Calculated properties

ordered ScSe₀.₂S₀.₈ (Immm) was studied in r2SCAN, where its formation enthalpy equals -2.04 eV atom⁻¹.
Within r²SCAN+U, Tl₃SnV₂F₉ (P3̄m1) is found to have a formation enthalpy of -2.44 eV atom⁻¹.